Simulation summary

| Crystal | Symmetry | Case | Functional | Remark | Ionization potential (IP) [eV] |
|---|---|---|---|---|---|
| MgCd2Zn3S6 | No. 157 | (10-10) surface plane, 17.6 Å slab | HSE06 | - | 6.78 |
| TiMn2O6 | P-31m | (10-10) surface, 12.4 Å film | r2SCAN | not the ground state | 5.87 |
| HgAs2 | P-3m1 | (11-20) surface, 7.4 Å film | vdW-DF3-opt2 | - | 4.84 |
| CdSnAsSb | No. 9 | (010) surface plane, 17.9 Å slab | HLE16 | - | 5.90 |
| FrNaH2 | No. 129 | (100) surface plane, 18.0 Å slab | PBEsol | - | 3.62 |
| marrite (AgPbAsS3) | - | (001) surface plane, 3.6 Å slab | HISS+SOC | - | 6.04 |
| RbNa2H3 | No. 71 | (100) surface plane, 7.6 Å slab | r2SCAN | - | 4.17 |
| Sc2Zr2O7 | C2/m | (010) surface, 13.3 Å film | PBEsol | - | 6.78 |
| AcFBrI | No. 160 | ultrathin sheet, layer count 1 | HSE06+D3(BJ) | doubtful | 7.36 |
| IrAsTe | No. 29 | (010) surface plane, 12.3 Å slab | HSE06 | - | 5.32 |
| AgZn2GaS4 | No. 121 | (100) surface plane, 11.0 Å slab | r2SCAN | - | 6.37 |
| LiZrRhPb | No. 216 | (110) surface plane, 9.2 Å slab | rMS-RPBEl | - | 2.90 |
| Cd2ZnS2Te | No. 156 | (11-20) surface plane, 8.3 Å slab | HSE03+SOC | - | 5.71 |
| ordered InP0.5As0.5 | No. 31 | (100) surface plane, 10.6 Å slab | r2SCAN | - | 5.23 |
| copper(II) tantalate (CuTa2O6) | No. 2 | (100) surface plane, 14.6 Å slab | r2SCAN+rVV10 | not the ground state | 6.26 |
| Rb2NaRhBr6 | No. 164 | (10-10) surface plane, 12.7 Å slab | vdW-DF-cx | - | 4.96 |
| V2CdBr6 | - | Ti atom occupying a vanadium lattice site (Ti_{V}) in a sheet, sublattice concentration 1/10 | HISS | - | 6.52 |
| Y3CuO6 | No. 2 | (110) surface plane, 5.8 Å slab | HSE06 | - | 6.59 |
| Mg2ZnS2Se | Cmc21 | (110) surface, 6.0 Å film | HSE06 | - | 6.93 |
| FeGeOSe | Pca21 | sheet, 2 layers | r2SCAN | not the ground state; doubtful: the cells may differ in a second way, such as a distortion that only some of them made, so their differences needn't come from the stated change | 4.62 |
| HgGeSe | P21/m | (010) surface, 9.9 Å film | TASK | - | 4.52 |
| ScGe2Sb3Te8 | No. 8 | ultrathin sheet, layer count 1 | HSE06 | doubtful | 4.65 |
| Sr2AsI | - | (11-20) film, about 9 Å thick (on the ordered crystal's own axes), with N for the outermost As | rev-vdW-DF2 | - | 2.90 |
| Cd4HgS2Se3 | No. 160 | (11-20) surface plane, 4.2 Å slab | PBEsol | - | 5.70 |
| Zr2TiO6 | No. 136 | (100) surface plane, 4.8 Å slab | LDA | - | 8.03 |
| yttrium scandate (YScO3) | No. 62 | (001) surface plane, 5.4 Å slab | LDA | - | 6.14 |
| CaInBr3 | No. 63 | (010) surface plane, 13.8 Å slab | optB86b-vdW | - | 6.02 |
| scandium(III) selenide (Sc2Se3) | No. 11 | (010) surface plane, 3.8 Å slab | PBEsol | - | 6.05 |
| In2Al2AsSb3 | No. 156 | (11-20) surface plane, 6.6 Å slab | PBEsol | - | 5.03 |
| Pb5S2I6 | No. 12 | ultrathin sheet, layer count 1 | HSE12s | - | 6.43 |
| Mg2Sc2MnS6 | No. 12 | (110) surface plane, 5.2 Å slab | PBEsol | - | 4.64 |
| double perovskite Ca2ScOsO6 | - | (010) surface plane, 8.4 Å slab | r2SCAN | not the ground state | 4.90 |